PBEsol ΔSCF on r2SCAN+rVV10 geometries gives a surface Mg atom (bonded to 5 O, and to F of the adsorbate; 0.1 Å above the adsorbate-free surface's top heavy atom) beside reacted NF3 (split into FN (on Mg and O) and 2 × F (on Mg)) on bare MgO(100) (coverage 0.71 per nm²) (remark: its lab check passed, but had no case like this; other products may be lower) an E_B(Mg 2p3/2) − E_B(substrate Mg 2p3/2) of 0.97 eV.